rSCAN gives a freestanding sheet of MoSeTe (in-plane uniaxial ε = +1.5%, ⊥ shortest lattice translation, other dimensions kept constant) an E_strain of 2.109 meV per atom and a σ2D (uniaxial, tensile positive) of 1.446 N/m.
SevenNet-l3i5+D3(BJ) (machine-learned potential) predicts that In₂GaAlO₆ [P6̄m2, no. 187] (+3% (112̄0) biaxial strain, out-of-plane dimension fixed) has an E_strain of 23.91 meV per atom and an average of the two in-plane principal stresses (tension taken as positive) of 10.52 GPa.